DFT results

1. cubic Ge (germanium) (space group Fd-3m, cubic), Sb substituting for Ge at an undissociated screw dislocation, Burgers vector 1/2⟨110⟩, line along ⟨110⟩, core structure: glide set, reconstructed with a double period, one defect per 16.1 Å of line: HSE06 on r2SCAN geometries (remark: the same calculation in r2SCAN missed its lab check in Si; an electronic state is unsure) defect–dislocation interaction energy at defect charge q = +1, with attraction counted as positive 0.23 eV
2. c-elemental silicon, Te<sub>Si</sub> defect, charge state +1, 1 unpaired electron: GGA-PBEsol (remark: from a small supercell, whose images affect the defect strongly) radial distance R of the 3 nearest Si atoms from Te 2.64 angstrom, interatomic distance r(Te–Si) to the 4th closest Si atom 2.65 angstrom
3. h-boron nitride (space group P6<sub>3</sub>/mmc, hexagonal), Nb<sub>B</sub> defect: G0W0 from r2SCAN + r2SCAN+rVV10 relaxation energies (remark: less sure for a partly filled d or f shell; an unsure finite-size correction; the host's gap may be too narrow; not converged with the cell's size; not checked against measurements) (+2/+1) double donor level above the valence band 1.72 eV
4. Pca2_1 ZrO<sub>2</sub> (001) slab in vacuum (6 cation layers), bulk polarization along c, pristine surfaces, named by the polarization of the unrelaxed slab: LDA on r2SCAN+rVV10 geometries (remark: not checked against measurements) energy of the parent bulk crystal relative to the bulk monoclinic (P21/c) phase 40.1 meV per cation